* reaction Ti(C6H6)2* → Ti(cyclo[CCHCHCHCHCH])(C6H6)* + H* on Si-terminated C54-TiSi2(111) precovered with 5.5 I per nm², A = 1.82 nm²: harmonic transition-state theory on r²SCAN+rVV10//rev-vdW-DF2 (remark: the same calculation in rev-vdW-DF2 missed its lab check on clean surfaces' barriers; the barrier may be too low, as DFT didn't follow the whole path; any barrier to entering the layer is left out; may be too fast, as any rise to the separated fragments isn't counted) log10 of the reactive sticking probability at 300 °C, assuming no blocking by the layer -1.1
* oxygen vacancy near the a-HfO2/a-Al2O3 interface, 1.9 Å into the a-Al2O3 from interface 1: HISS (remark: one site in one model; shallow levels aren't counted; a lower structure may be missing) equilibrium charge state for E_F = E_VBM of a-HfO2 2 e, thermodynamically stable charge state for E_F at the a-HfO2 CBM 0.00 e